Task: estimate the rev-vdW-DF2 result for a bilayer of GaSe-type GaInS2 (S-In-Ga-S from the bottom) on GaSe-type GaInS2 (S-Ga-In-S from the bottom) midway between AbbA BaaB and AbbA CbbC stacking (stacking listed bottom to top, anions in uppercase) (remark: not checked against measurements).
Answer: energy difference from the AbbA BaaB stacking 14.94 meV per unit cell and interlayer spacing d (between the facing atomic planes) 3.116 angstrom

Q: What does rev-vdW-DF2 give for a bilayer of GaSe-type Ga2SeTe (Te-Ga-Ga-Se from the bottom) on GaSe-type Ga2SeTe (Se-Ga-Ga-Te from the bottom) in AbbA AccA stacking (stacking listed bottom to top, anions in uppercase) (remark: not checked against measurements; sensitive to the choice of valence shells)?
A: The energy difference from the AbbA BaaB stacking is 81.32 meV per unit cell and the interlayer spacing d (between the facing atomic planes) is 4.185 angstrom.

Task: estimate the optB86b-vdW result for a bilayer of GaSe-type GaInTe2 (Te-Ga-In-Te from the bottom) in AbbA AccA stacking (sites lettered from the bottom, anions in capitals) (remark: not checked against measurements; sensitive to the choice of valence shells).
Answer: energy difference from the AbbA BaaB stacking 96.47 meV per unit cell and interlayer spacing d (between the facing atomic planes) 4.156 angstrom

Task: estimate the HSE06-D3(BJ) on r2SCAN+rVV10 geometries result for bilayer GaSe-type In₂SSe, AbbA CbbC stacking, top layer flipped relative to the bottom one so that Se faces Se, top layer Se-In-In-S from the bottom (stacking listed bottom to top, anions in uppercase) (remark: not checked against measurements; sensitive to the layer spacing, which this method didn't relax).
Answer: energy difference from the AbbA BaaB stacking -3.75 meV per unit cell

Task: estimate the r2SCAN+rVV10 result for a bilayer of GaSe-type In2SeTe (Se-In-In-Te from the bottom) on GaSe-type In2SeTe (Te-In-In-Se from the bottom) with its upper layer shifted 7/12 of the cell's long diagonal from AbbA AccA stacking (sites lettered from the bottom, anions in capitals, AbbA BaaB is at 1/3) (remark: not checked against measurements).
Answer: energy difference from the AbbA BaaB stacking 11.92 meV per unit cell and interlayer spacing d (between the facing atomic planes) 3.096 angstrom